First-principles data

crystal; system; functional; (+4/+2) thermodynamic transition level above the valence band edge [eV]; (+2/+1) thermodynamic transition level above the valence band edge [eV]; (+1/0) thermodynamic transition level above the valence band edge [eV]; acceptor ionization energy (0/-1) [eV]; (-1/-2) thermodynamic transition level above the valence band edge [eV]
sapphire (Al2O3); nearest-neighbor V_O–V_O pair; r2SCAN meta-GGA; 2.13; 2.88; 3.57; 6.32; 6.83